crystal & symmetry & system & method & result & observed \\
\hline
NaCrN2 & R-3m & - & r2SCAN meta-GGA & calculated density 4.32 g cm⁻³; energy above the convex hull of competing phases 268 meV per atom; cohesive energy of the solid 3.83 eV per atom & - \\
Cs2NaAlF6 & R-3m & - & DFT (PBE) & calculated density 4.11 g cm⁻³; energy above the convex hull of competing phases -25 meV per atom; cohesive energy of the solid 4.44 eV per atom & - \\
orthorhombic dinickel silicide & - & - & DFT (PBE) & calculated density 7.29 g cm⁻³; energy above the convex hull of competing phases -44 meV per atom; cohesive energy of the solid 5.24 eV per atom; density of states at the Fermi level 0.51 per eV per atom & density = 7.2 g/cm³ (290 K) \\
BiMnSe$_{2}$I & C2/m & - & r2SCAN+rVV10 & calculated density 6.66 g cm⁻³; energy above the convex hull of competing phases 4 meV per atom; cohesive energy of the solid 3.24 eV per atom & - \\
KMnO2 & Pnma & - & r2SCAN+U+rVV10 & calculated density 3.95 g cm⁻³ & - \\
Cs$_{4}$Al$_{6}$O$_{11}$ & R-3m & - & r2SCAN meta-GGA & calculated density 3.91 g cm⁻³; energy above the convex hull of competing phases 190 meV per atom; cohesive energy of the solid 5.36 eV per atom & - \\
PbFCl-type lanthanum fluoride selenide & - & - & r2SCAN meta-GGA & calculated density 6.35 g cm⁻³; energy above the convex hull of competing phases 8 meV per atom; cohesive energy of the solid 5.78 eV per atom & - \\
CsCoO$_{2}$ & Cc & - & r2SCAN+U & calculated density 5.15 g cm⁻³; energy above the convex hull of competing phases 28 meV per atom & - \\
ScBeSiH & P3m1 & - & r2SCAN+rVV10 & calculated density 3.01 g cm⁻³; cohesive energy of the solid 4.36 eV per atom; density of states at the Fermi level 0.018 per eV per atom & - \\
V3ReB4 & Pmm2 & - & r2SCAN meta-GGA & calculated density 8.64 g cm⁻³; cohesive energy of the solid 6.57 eV per atom; density of states at the Fermi level 0.42 per eV per atom & - \\
LiFe$_{2}$Ni$_{6}$Ge$_{4}$ & P6/mmm & - & r2SCAN meta-GGA & calculated density 7.69 g cm⁻³; energy above the convex hull of competing phases 73 meV per atom; cohesive energy of the solid 4.36 eV per atom; density of states at the Fermi level 0.40 per eV per atom & - \\
Ac2AgAl & Fm-3m & - & r2SCAN meta-GGA & calculated density 7.74 g cm⁻³; energy above the convex hull of competing phases 60 meV per atom; cohesive energy of the solid 3.64 eV per atom; density of states at the Fermi level 0.77 per eV per atom & - \\
MnGa$_{2}$ & I4/mmm & - & r2SCAN meta-GGA & calculated density 7.15 g cm⁻³; energy above the convex hull of competing phases 148 meV per atom; cohesive energy of the solid 3.00 eV per atom; density of states at the Fermi level 0.33 per eV per atom & - \\
lithium tetrafluoroborate (LiBF$_{4}$) & P4/n & - & r2SCAN+rVV10 & calculated density 2.16 g cm⁻³; cohesive energy of the solid 5.05 eV per atom & LiBF4 (P3121): density = 1.967 g/cm³ \\
RbPb$_{2}$Lu$_{4}$Te$_{3}$ & R-3m & - & r2SCAN meta-GGA & calculated density 8.29 g cm⁻³; energy above the convex hull of competing phases 48 meV per atom; cohesive energy of the solid 4.13 eV per atom; density of states at the Fermi level 0.29 per eV per atom & - \\
Li3Be2B & R-3m & no spin & r2SCAN meta-GGA & calculated density 0.93 g cm⁻³; cohesive energy of the solid 3.10 eV per atom; density of states at the Fermi level 0.25 per eV per atom & - \\
Sr$_{2}$CoO$_{3}$F & Cmmm & - & r2SCAN meta-GGA & calculated density 5.32 g cm⁻³; energy above the convex hull of competing phases 54 meV per atom; cohesive energy of the solid 5.18 eV per atom & - \\
Ni$_{3}$O$_{4}$ & Cmmm & - & r2SCAN+U+rVV10 & calculated density 5.81 g cm⁻³; energy above the convex hull of competing phases 19 meV per atom & - \\
manganese antimony telluride (MnSb$_{2}$Te$_{4}$) & R-3m & - & r2SCAN+rVV10 & calculated density 6.29 g cm⁻³; energy above the convex hull of competing phases 4 meV per atom; cohesive energy of the solid 2.97 eV per atom & - \\
IrSiP & Pmn2$_{1}$ & - & r2SCAN meta-GGA & calculated density 9.16 g cm⁻³; energy above the convex hull of competing phases 82 meV per atom; cohesive energy of the solid 5.70 eV per atom & - \\
KNaHgTe$_{2}$ & P2/m & - & r2SCAN meta-GGA & calculated density 4.94 g cm⁻³; energy above the convex hull of competing phases 0 meV per atom; cohesive energy of the solid 2.22 eV per atom & - \\
Na$_{2}$CoO$_{2}$ & Pnma & - & r2SCAN meta-GGA & calculated density 3.34 g cm⁻³; cohesive energy of the solid 3.85 eV per atom & - \\
Sr$_{2}$CaF$_{6}$ & P-3m1 & - & r2SCAN meta-GGA & calculated density 3.98 g cm⁻³; energy above the convex hull of competing phases 12 meV per atom; cohesive energy of the solid 5.45 eV per atom & - \\
FeRhPdSn & I-4m2 & - & r2SCAN meta-GGA & calculated density 10.49 g cm⁻³; cohesive energy of the solid 4.66 eV per atom; density of states at the Fermi level 0.405 per eV per atom & - \\
β-titanium trichloride & - & - & r2SCAN+rVV10 & calculated density 2.69 g cm⁻³; energy above the convex hull of competing phases -71 meV per atom; cohesive energy of the solid 4.19 eV per atom & TiCl3 (phase not stated): density = 2.66 g/cm³ (298 K, printed as relative density), cohesive energy = 3.93 eV per atom (heats of formation) \\
Ho$_{2}$Tl & P6$_{3}$/mmc & - & DFT (PBE) & calculated density 10.54 g cm⁻³; energy above the convex hull of competing phases 20 meV per atom; density of states at the Fermi level 1.21 per eV per atom & - \\
CsReBr$_{4}$ & C2/c & - & r2SCAN+rVV10 & calculated density 5.45 g cm⁻³; cohesive energy of the solid 3.24 eV per atom & CsReBr4 (Pbca): density = 5.11 g/cm³ (single crystal, X-ray density, X-ray diffraction) \\
KRu$_{2}$Ge$_{2}$ & I4/mmm & - & r2SCAN meta-GGA & calculated density 6.34 g cm⁻³; cohesive energy of the solid 4.37 eV per atom; density of states at the Fermi level 0.61 per eV per atom & - \\
thallium(I) oxide (Tl$_{2}$O) & R-3m & - & rev-vdW-DF2 & calculated density 9.94 g cm⁻³; energy above the convex hull of competing phases -85 meV per atom & density = 10.36 g/cm³ (rhombohedral) \\
He2CoFeF6 & P2/m & - & r2SCAN+U & calculated density 3.48 g cm⁻³; energy above the convex hull of competing phases 24 meV per atom & - \\
Hf$_{3}$AlN & Pm-3m & - & DFT (PBE) & calculated density 11.12 g cm⁻³; energy above the convex hull of competing phases 165 meV per atom; cohesive energy of the solid 6.36 eV per atom; density of states at the Fermi level 0.38 per eV per atom & Hf3AlN (phase not stated): density = 11.2 g/cm³ (ceramic) \\
LuThRh & Pnma & - & r2SCAN meta-GGA & calculated density 11.41 g cm⁻³; cohesive energy of the solid 5.90 eV per atom; density of states at the Fermi level 0.527 per eV per atom & - \\